DFT results

DFT (r2SCAN) predicts that As2SSc6Te3 in No. 12 has a single-crystal elastic constant C11 of 173 GPa, a single-crystal elastic constant C12 of 29.8 GPa, a single-crystal elastic constant C13 of 37.7 GPa, a single-crystal elastic constant C22 of 146 GPa, a single-crystal elastic constant C23 of 62.9 GPa and a single-crystal elastic constant C33 of 139 GPa.

r2SCAN+rVV10 predicts that Te4VZr2 in No. 12 has a single-crystal elastic constant C44 of 50.5 GPa, a single-crystal elastic constant C55 of 41.4 GPa, a single-crystal elastic constant C66 of 41.1 GPa, a single-crystal elastic constant C15 of -16.4 GPa, a single-crystal elastic constant C25 of 8.4 GPa and a single-crystal elastic constant C35 of 15.5 GPa.

DFT (r2SCAN) gives Ca5YIn6 in Immm a single-crystal elastic constant C44 of 42.2 GPa, a single-crystal elastic constant C55 of 9.6 GPa and a single-crystal elastic constant C66 of 41.5 GPa.

r2SCAN+rVV10 gives CsHgPrSe3 in No. 63 a single-crystal elastic constant C44 of 9.1 GPa, a single-crystal elastic constant C55 of 19.2 GPa and a single-crystal elastic constant C66 of 16.6 GPa.

r2SCAN+U predicts that CoCr3O12Y4 in No. 2 has a single-crystal elastic constant C44 of 124 GPa, a single-crystal elastic constant C55 of 94.4 GPa, a single-crystal elastic constant C66 of 119 GPa, a single-crystal elastic constant C14 of 2.3 GPa, a single-crystal elastic constant C15 of -1.6 GPa and a single-crystal elastic constant C16 of -1.3 GPa.

DFT (r2SCAN) gives Ta4AuSiC2 in P-6m2 a single-crystal elastic constant C11 of 346 GPa, a single-crystal elastic constant C12 of 167 GPa, a single-crystal elastic constant C13 of 175 GPa, a single-crystal elastic constant C33 of 387 GPa and a single-crystal elastic constant C44 of 126 GPa.

r2SCAN+U gives Ca3Fe2MnO8 in No. 4 a single-crystal elastic constant C46 of -1.1 GPa.

DFT (r2SCAN) gives Cu2Ga4Y3 in No. 12 a single-crystal elastic constant C11 of 166 GPa, a single-crystal elastic constant C12 of 57.2 GPa, a single-crystal elastic constant C13 of 33.4 GPa, a single-crystal elastic constant C22 of 179 GPa, a single-crystal elastic constant C23 of 54.6 GPa and a single-crystal elastic constant C33 of 153 GPa.

DFT (r2SCAN) predicts that As4Sc2YZr in No. 10 has a single-crystal elastic constant C11 of 179 GPa, a single-crystal elastic constant C12 of 48.2 GPa, a single-crystal elastic constant C13 of 62.9 GPa, a single-crystal elastic constant C22 of 180 GPa, a single-crystal elastic constant C23 of 63.2 GPa and a single-crystal elastic constant C33 of 165 GPa.

DFT (r2SCAN) predicts that Zr2Fe3Al in P63/mmc has a single-crystal elastic constant C11 of 265 GPa, a single-crystal elastic constant C12 of 74.1 GPa, a single-crystal elastic constant C13 of 59.9 GPa, a single-crystal elastic constant C33 of 247 GPa and a single-crystal elastic constant C44 of 62.0 GPa.

DFT (r2SCAN) gives vaterite calcium carbonate in No. 15 a single-crystal elastic constant C44 of 19.7 GPa, a single-crystal elastic constant C55 of 33.1 GPa, a single-crystal elastic constant C66 of 22.2 GPa, a single-crystal elastic constant C15 of -7.4 GPa, a single-crystal elastic constant C25 of -4.4 GPa and a single-crystal elastic constant C35 of -6.7 GPa.

DFT (r2SCAN) gives Cu7O16Y4 in No. 2 a single-crystal elastic constant C44 of 75.2 GPa, a single-crystal elastic constant C55 of 77.6 GPa, a single-crystal elastic constant C66 of 80.9 GPa, a single-crystal elastic constant C14 of -12.4 GPa, a single-crystal elastic constant C15 of -2.9 GPa and a single-crystal elastic constant C16 of 47.2 GPa.

DFT (r2SCAN) gives IrNiTe6 in No. 148 a single-crystal elastic constant C15 of 0.6 GPa.

r2SCAN+U gives Na2ZnU2(C2O4)6·4H2O in No. 2 a single-crystal elastic constant C24 of 3.6 GPa, a single-crystal elastic constant C25 of -1.5 GPa, a single-crystal elastic constant C26 of -6.5 GPa, a single-crystal elastic constant C34 of -0.4 GPa, a single-crystal elastic constant C35 of -3.3 GPa and a single-crystal elastic constant C36 of -7.7 GPa.

DFT (r2SCAN) gives SrLaPt10 in Pmmm a single-crystal elastic constant C44 of 65.5 GPa, a single-crystal elastic constant C55 of 76.5 GPa and a single-crystal elastic constant C66 of 77.2 GPa.

r2SCAN+rVV10 gives AsGeP in No. 4 a single-crystal elastic constant C46 of 4.1 GPa.

DFT (r2SCAN) predicts that Ba2F8Hf in No. 8 has a single-crystal elastic constant C44 of 37.8 GPa, a single-crystal elastic constant C55 of 34.0 GPa, a single-crystal elastic constant C66 of 43.4 GPa, a single-crystal elastic constant C15 of -5.1 GPa, a single-crystal elastic constant C25 of -3.6 GPa and a single-crystal elastic constant C35 of -10.5 GPa.

DFT (r2SCAN) predicts that CrIrTi2 in No. 123 has a single-crystal elastic constant C11 of 322 GPa, a single-crystal elastic constant C12 of 130 GPa, a single-crystal elastic constant C13 of 113 GPa, a single-crystal elastic constant C33 of 327 GPa, a single-crystal elastic constant C44 of 107 GPa and a single-crystal elastic constant C66 of 104 GPa.

r2SCAN+rVV10 gives Se2SnTe3Y6 in No. 12 a single-crystal elastic constant C44 of 58.0 GPa, a single-crystal elastic constant C55 of 58.2 GPa, a single-crystal elastic constant C66 of 40.8 GPa, a single-crystal elastic constant C15 of -25.3 GPa, a single-crystal elastic constant C25 of 24.8 GPa and a single-crystal elastic constant C35 of -0.1 GPa.

DFT (r2SCAN) gives Al5CoV in No. 123 a single-crystal elastic constant C11 of 236 GPa, a single-crystal elastic constant C12 of 37.0 GPa, a single-crystal elastic constant C13 of 68.5 GPa, a single-crystal elastic constant C33 of 233 GPa, a single-crystal elastic constant C44 of 91.9 GPa and a single-crystal elastic constant C66 of 69.0 GPa.

DFT (r2SCAN) gives As4Mn in No. 12 a single-crystal elastic constant C44 of 25.5 GPa, a single-crystal elastic constant C55 of 29.8 GPa, a single-crystal elastic constant C66 of 29.0 GPa, a single-crystal elastic constant C15 of -22.0 GPa, a single-crystal elastic constant C25 of -12.2 GPa and a single-crystal elastic constant C35 of -13.6 GPa.

DFT (r2SCAN) gives Ba3YSn2O9 in P-3m1 a single-crystal elastic constant C11 of 232 GPa, a single-crystal elastic constant C12 of 85.4 GPa, a single-crystal elastic constant C13 of 95.1 GPa, a single-crystal elastic constant C33 of 222 GPa, a single-crystal elastic constant C44 of 84.2 GPa and a single-crystal elastic constant C14 of -13.0 GPa.

DFT (r2SCAN) gives Co3Ga2Ho in No. 191 a single-crystal elastic constant C11 of 220 GPa, a single-crystal elastic constant C12 of 105 GPa, a single-crystal elastic constant C13 of 84.7 GPa, a single-crystal elastic constant C33 of 230 GPa and a single-crystal elastic constant C44 of 59.6 GPa.

r2SCAN+rVV10 predicts that CuTeY2 in No. 63 has a single-crystal elastic constant C11 of 104 GPa, a single-crystal elastic constant C12 of 43.1 GPa, a single-crystal elastic constant C13 of 61.0 GPa, a single-crystal elastic constant C22 of 107 GPa, a single-crystal elastic constant C23 of 46.7 GPa and a single-crystal elastic constant C33 of 106 GPa.